Relaxed structures from a DFT study of PH3 adsorbed on GaN(0001), with three F for every four top Ga atoms

They can include metastable forms and reference structures, such as a clean host or a free molecule. Learned potentials proposed many of the starting structures, and made any amorphous part.

A slab (F9Ga48H12N48P), relaxed in r2SCAN+rVV10 with the first 57 atoms held:
118
Lattice="11.0056 0 0 -5.5028 9.5311 0 0 0 28" pbc="T T F"
H 1.827 0.012 5
H -0.903 1.589 5
H 1.827 3.165 5
H 7.33 3.189 5
H 4.599 4.766 5
H 7.33 6.342 5
H 1.827 6.366 5
H -0.903 7.943 5
H 1.827 9.519 5
N 7.339 0.003 6.02
N 4.586 1.589 5.953
N 10.085 1.589 6.02
N 1.836 3.18 6.02
N 7.339 3.174 6.02
N -0.917 4.766 5.953
N 4.582 4.766 6.02
N -3.667 6.357 6.02
N 1.836 6.351 6.02
N -0.921 7.943 6.02
N 4.586 7.943 5.953
N -3.667 9.528 6.02
Ga 3.708 0.068 6.603
Ga 0.917 1.589 6.64
Ga 6.341 1.589 6.603
Ga 3.708 3.109 6.603
Ga -1.795 3.245 6.603
Ga 0.839 4.766 6.603
Ga 6.42 4.766 6.64
Ga -1.795 6.286 6.603
Ga 3.708 6.422 6.603
Ga 0.917 7.943 6.64
Ga 6.341 7.943 6.603
Ga 3.708 9.463 6.603
N 3.668 0 8.559
N 9.171 0 8.559
N 0.917 1.589 8.559
N 6.42 1.589 8.559
N -1.834 3.177 8.559
N 3.668 3.177 8.559
N 0.917 4.766 8.559
N 6.42 4.766 8.559
N -1.834 6.354 8.559
N 3.668 6.354 8.559
N -4.586 7.943 8.559
N 0.917 7.943 8.559
Ga 1.834 0 9.197
Ga 7.337 0 9.197
Ga -0.917 1.589 9.197
Ga 4.586 1.589 9.197
Ga 1.834 3.177 9.197
Ga 7.337 3.177 9.197
Ga -0.917 4.766 9.197
Ga 4.586 4.766 9.197
Ga -3.668 6.354 9.197
Ga 1.834 6.354 9.197
Ga -0.917 7.943 9.197
Ga 4.586 7.943 9.197
N 1.843 0.007 11.143
N 4.595 1.586 11.115
N 10.055 1.606 11.137
N 1.831 3.178 11.125
N 7.326 3.195 11.145
N 4.582 4.783 11.127
N 1.83 6.337 11.143
N -0.919 7.94 11.143
N 1.844 9.494 11.123
N -0.91 4.756 11.172
N -3.671 6.36 11.158
N 4.609 7.946 11.154
Ga 0.891 1.597 11.732
Ga 6.437 1.562 11.719
Ga 3.676 3.18 11.73
Ga 3.689 0.011 11.779
Ga 9.145 3.19 11.835
Ga 0.931 4.753 11.833
Ga 6.396 4.783 11.803
Ga -1.833 6.35 11.81
Ga 3.661 6.368 11.802
Ga 0.915 7.915 11.8
Ga -4.566 7.958 11.83
Ga 3.674 9.526 11.793
N 6.455 1.511 13.625
N 0.845 1.612 13.64
N 3.692 3.171 13.641
N 3.722 0.053 13.742
N -1.828 6.349 13.747
N 3.663 6.389 13.733
N 0.91 7.885 13.733
N 3.676 9.528 13.73
N 9.075 3.198 13.838
N 0.96 4.704 13.815
N 6.359 4.799 13.759
N -4.517 8.016 13.824
Ga 1.892 0.153 14.293
Ga 4.659 1.669 14.316
Ga 1.903 3.073 14.31
Ga 7.175 3.152 14.307
Ga 1.842 9.477 14.322
Ga 10.048 1.593 14.376
Ga -0.918 4.766 14.425
Ga 4.516 4.768 14.383
Ga -3.651 6.364 14.42
Ga -0.918 7.945 14.366
Ga 4.611 7.963 14.387
Ga 1.852 6.332 14.469
F 2.485 1.655 15.62
F 5.697 2.793 15.646
F 3.585 4.653 15.936
F -0.656 1.634 16.109
F 7.312 6.058 16.149
F 4.588 7.854 16.146
F -1.104 8.149 16.114
F 1.741 9.461 16.09
F -0.65 4.932 16.167
P 1.689 6.528 16.832
H 0.579 7.264 17.264
H 2.822 7.148 17.376
H 1.591 5.287 17.466
